{"formula": "LuC2", "sg": "C2/c", "xc": "DFT-r2SCAN", "atomic volume [Å³/atom]": 12.9}